## BaGeCl4 (space group No. 129)
rev-vdW-DF2 results
formation energy: -1.84 eV/atom